Computed values

Within DFT (PBEsol), tetragonal lead disulfide (100) (space group I4/mcm) (6.1 Å thick layer) is found to have a mean nearest-neighbour distance of 2.352 Å, a geometric slab thickness excluding atomic radii of 4.564 Å and a separation of the closest pair of atoms of 2.064 Å.

Within DFT-LDA, monoclinic FeS4Ti2 (001) (space group C2/m) (5.0 Å thick layer) (remark: doubtful) is found to have a mean nearest-neighbour distance of 2.227 Å, a geometric slab thickness excluding atomic radii of 4.402 Å and a separation of the closest pair of atoms of 2.195 Å.